DFT results

Compound, Symmetry, System, Theory, Result
Ga3PAsN, Imm2, -, PBEsol, shear modulus (Hill average) 53.71 GPa; Young's modulus (Hill average) 136.2 GPa; Poisson's ratio (Hill average) 0.268; Vickers hardness (empirical estimate) 8.110 GPa; longitudinal speed of sound in a polycrystal 5.714 km/s; transverse speed of sound in a polycrystal 3.217 km/s
cubic KNa2Bi, "Fm-3m, cubic", at the lattice parameters of KNa2Sb, LDA, shear modulus (Hill average) 17.58 GPa; Young's modulus (Hill average) 43.23 GPa; elastic constant C11 41.82 GPa; elastic constant C12 19.08 GPa; elastic constant C44 23.54 GPa
tetragonal Rh3CuAl2, "P4/mmm, tetragonal", -, MACE-MPA-0 (machine-learned potential), shear modulus (Hill average) 96.49 GPa; Young's modulus (Hill average) 247.5 GPa; elastic constant C11 290.8 GPa; elastic constant C12 139.6 GPa; elastic constant C13 142.6 GPa; elastic constant C33 274.9 GPa
orthorhombic Ba4Se2STe, "Pmmm, orthorhombic", -, MACE-MPA-0 (machine-learned potential), shear modulus (Hill average) 22.54 GPa; Young's modulus (Hill average) 56.49 GPa; highest zone-centre vibration of the computed cell 175.5 cm⁻¹; energy of mixing from Ba4Se3Te and Ba4S3Te in the Pmmm structure -6.681 meV/atom; Poisson's ratio (Hill average) 0.253; longitudinal speed of sound in a polycrystal 3.795 km/s
tetragonal Cu2Rh3Al5, "P4/mmm, tetragonal", -, MACE-MPA-0 (machine-learned potential), shear modulus (Hill average) 72.72 GPa; Young's modulus (Hill average) 189.8 GPa; elastic constant C11 219.3 GPa; elastic constant C12 130.4 GPa; elastic constant C13 130.8 GPa; elastic constant C33 240.1 GPa
orthorhombic HfIrPtAu, "Pmmm, orthorhombic", -, PET-OMat-S (machine-learned potential), shear modulus (Hill average) 91.76 GPa; Young's modulus (Hill average) 241.0 GPa; Poisson's ratio (Hill average) 0.313; longitudinal speed of sound in a polycrystal 4.210 km/s; transverse speed of sound in a polycrystal 2.194 km/s; elastic Debye temperature 286.5 K
triclinic Ba3SrN4Br2, "P1, triclinic", -, PET-OMat-S (machine-learned potential), shear modulus (Hill average) 18.37 GPa; Young's modulus (Hill average) 46.68 GPa; Poisson's ratio (Hill average) 0.270; longitudinal speed of sound in a polycrystal 3.499 km/s; transverse speed of sound in a polycrystal 1.963 km/s; elastic Debye temperature 222.7 K
orthorhombic Hf6NbCr2In3, "Cmmm, orthorhombic", -, MACE-MPA-0 (machine-learned potential), shear modulus (Hill average) 45.30 GPa; Young's modulus (Hill average) 120.2 GPa; highest zone-centre vibration of the computed cell 193.8 cm⁻¹; energy of mixing from Hf2CrIn and Hf2NbIn in the P4/mmm structure 31.11 meV/atom; Poisson's ratio (Hill average) 0.327; longitudinal speed of sound in a polycrystal 3.954 km/s
tetragonal GdCuMnGe2, "I-4m2, tetragonal", -, PET-OMat-S (machine-learned potential), shear modulus (Hill average) 50.27 GPa; Young's modulus (Hill average) 126.5 GPa; elastic constant C11 141.0 GPa; elastic constant C12 54.76 GPa; elastic constant C13 61.63 GPa; elastic constant C33 147.9 GPa
orthorhombic Y2ScAlN4, "Pmmm, orthorhombic", -, MACE-MPA-0+D3(BJ) (machine-learned potential), shear modulus (Hill average) 124.6 GPa; Young's modulus (Hill average) 306.6 GPa; Poisson's ratio (Hill average) 0.230; longitudinal speed of sound in a polycrystal 8.337 km/s; transverse speed of sound in a polycrystal 4.938 km/s; elastic Debye temperature 703.2 K
rhombohedral Be3CdS2Se2, "R3m, rhombohedral", -, SevenNet-l3i5 (machine-learned potential), shear modulus (Hill average) 29.64 GPa; Young's modulus (Hill average) 78.59 GPa; elastic constant C11 109.4 GPa; elastic constant C12 43.81 GPa; elastic constant C13 54.68 GPa; elastic constant C33 170.9 GPa
orthorhombic IrSi2, "Pnnm, orthorhombic", -, PET-OMat-S (machine-learned potential), shear modulus (Hill average) 76.38 GPa; Young's modulus (Hill average) 199.0 GPa; highest zone-centre vibration of the computed cell 440.8 cm⁻¹; Poisson's ratio (Hill average) 0.302; longitudinal speed of sound in a polycrystal 5.547 km/s; transverse speed of sound in a polycrystal 2.952 km/s
hexagonal Mo4AlSnC2, "P-6m2, hexagonal", -, PET-OMAD-S (machine-learned potential), shear modulus (Hill average) 54.98 GPa; Young's modulus (Hill average) 149.2 GPa; elastic constant C11 253.7 GPa; elastic constant C12 123.7 GPa; elastic constant C13 135.9 GPa; elastic constant C33 273.0 GPa
tetragonal Mg5Zn2O7, "I4/mmm, tetragonal", -, PET-MAD-S 1.6+D3(BJ) (machine-learned potential), shear modulus (Hill average) 120.6 GPa; Young's modulus (Hill average) 293.3 GPa; elastic constant C11 349.0 GPa; elastic constant C12 69.04 GPa; elastic constant C13 103.6 GPa; elastic constant C33 300.3 GPa
tetragonal MgCd2HgTe4, "I-42m, tetragonal", -, PET-OMAD-S (machine-learned potential), shear modulus (Hill average) 10.95 GPa; Young's modulus (Hill average) 29.97 GPa; elastic constant C11 46.17 GPa; elastic constant C12 34.05 GPa; elastic constant C13 33.91 GPa; elastic constant C33 46.45 GPa
cubic Ti2MoAl, "Fm-3m, cubic", -, PET-OMAD-S (machine-learned potential), shear modulus (Hill average) 46.88 GPa; Young's modulus (Hill average) 127.2 GPa; elastic constant C11 192.1 GPa; elastic constant C12 126.8 GPa; elastic constant C44 59.77 GPa; Poisson's ratio (Hill average) 0.357